Q: What does r2SCAN+rVV10 give for K2SrNpTe4 (P2/m)?
A: The valence-band separation Ev1 − Ev2 within the VBM spin channel is 0.14 eV.

Task: estimate the r2SCAN result for Zn₃Au₄Pd (No. 139).
Answer: mean Bader effective charge QB of Pd -0.12 e, mean Bader effective charge QB of Au -0.43 e and mean Bader effective charge QB of Zn 0.61 e